* Ba$_3$NiSb$_2$O$_9$ in P-3m1, #164, neutral vacancy on the O sublattice (next to 1 Ni and 1 Sb), 30-atom supercell, elemental reference states: r2SCAN+rVV10 (remark: doubtful: it includes the strain energy of another functional's geometry) energy of formation 3.42 eV